Calculated properties

DFT (r2SCAN) gives MnPSe3 [R-3] a mean spins with what they induce (Mn) of 4.93 μB.